Formula	Theory	ΔE relative to R3m [meV/atom]
4H-SiC	MEAM (force field)	1.35